r2SCAN+rVV10, without spin-orbit coupling, averaged at 300 K, over all directions gives TeO3 (R32) an average effective mass of holes of 6.84 m₀.